First-principles data

Q: What does DFT (r2SCAN) give for LaYMg6 (space group R-3m)?
A: The imaginary part of the dielectric constant due to interband transitions at 3 eV is 7.8 and the imaginary part of the dielectric constant due to interband transitions at 5 eV is 5.0.

Q: What does DFT (r2SCAN) give for Sr2CeBiO6 (space group P2_1/c)?
A: The imaginary part of the dielectric constant due to interband transitions at 0.5 eV is 0.00, the imaginary part of the dielectric constant due to interband transitions at 0.75 eV is 0.00, the imaginary part of the dielectric constant due to interband transitions at 1 eV is 0.01, the imaginary part of the dielectric constant due to interband transitions at 1.25 eV is 0.18, the imaginary part of the dielectric constant due to interband transitions at 1.5 eV is 2.2 and the imaginary part of the dielectric constant due to interband transitions at 2 eV is 5.2.

Q: What does DFT (r2SCAN) give for NiCu (space group R-3m)?
A: The imaginary part of the dielectric constant due to interband transitions at 3 eV is 9.6 and the imaginary part of the dielectric constant due to interband transitions at 5 eV is 4.1.

Task: estimate the DFT (r2SCAN) result for Y2Au6Ga (space group P-3m1).
Answer: imaginary part of the dielectric constant due to interband transitions at 0.5 eV 92, imaginary part of the dielectric constant due to interband transitions at 0.75 eV 82, imaginary part of the dielectric constant due to interband transitions at 1 eV 53, imaginary part of the dielectric constant due to interband transitions at 1.25 eV 33, imaginary part of the dielectric constant due to interband transitions at 1.5 eV 24 and imaginary part of the dielectric constant due to interband transitions at 2 eV 17

Task: estimate the DFT (r2SCAN) result for GdNi2Ga3 (space group P6/mmm).
Answer: imaginary part of the dielectric constant due to interband transitions at 0.5 eV 68, imaginary part of the dielectric constant due to interband transitions at 0.75 eV 19, imaginary part of the dielectric constant due to interband transitions at 1 eV 13, imaginary part of the dielectric constant due to interband transitions at 1.25 eV 11, imaginary part of the dielectric constant due to interband transitions at 1.5 eV 13 and imaginary part of the dielectric constant due to interband transitions at 2 eV 15

Q: What does DFT (r2SCAN) give for LaAg2Sn (space group P6_3/mmc)?
A: The imaginary part of the dielectric constant due to interband transitions at 3 eV is 14 and the imaginary part of the dielectric constant due to interband transitions at 5 eV is 6.9.

Task: estimate the DFT (r2SCAN) result for Y6GeC2Se3 (space group C2/m).
Answer: imaginary part of the dielectric constant due to interband transitions at 3 eV 6.2 and imaginary part of the dielectric constant due to interband transitions at 5 eV 7.3

Task: estimate the r2SCAN+rVV10 result for SbP2 (space group C2/m).
Answer: imaginary part of the dielectric constant due to interband transitions at 0.5 eV 3.0, imaginary part of the dielectric constant due to interband transitions at 0.75 eV 8.2, imaginary part of the dielectric constant due to interband transitions at 1 eV 9.3, imaginary part of the dielectric constant due to interband transitions at 1.25 eV 6.7, imaginary part of the dielectric constant due to interband transitions at 1.5 eV 5.4 and imaginary part of the dielectric constant due to interband transitions at 2 eV 10